cassiterite (tin dioxide), defect pair of a Nb atom occupying a Sn lattice site and a Zn atom occupying a Sn lattice site, charge +1, spin 1, about C1 symmetry, nucleus: Nb with 6 O at 1.83 to 2.10 Å, part of the defect, 4.89 Å from the atom with the most spin by HSE06 (remark: not checked against measurements; the sign means little, as η is near 1) → quadrupole coupling eQVzz/h of ⁹³Nb -42.7 MHz, field-gradient asymmetry η 0.90
m-zirconium dioxide, defect pair of a Ga atom occupying a Zr lattice site and a Nb atom occupying a Zr lattice site, charge +1, spin 1/2, about C1 symmetry, nucleus: Nb with 7 O at 1.93 to 2.31 Å, part of the defect, 4.1 Å from the atom with the most spin by r2SCAN on HSE06 geometries (remark: not checked against measurements; a lower, rearranged state exists) → quadrupole coupling eQVzz/h of ⁹³Nb -86.0 MHz
α-aluminum oxide (R-3c), Nb atom occupying an Al lattice site, charge -1, spin 3/2, about C3 symmetry, nucleus: Nb with 6 O at 2.11 to 2.16 Å, part of the defect and with the most spin by PBEsol on HSE06 geometries (remark: not checked against measurements) → quadrupole coupling eQVzz/h of ⁹³Nb -12.6 MHz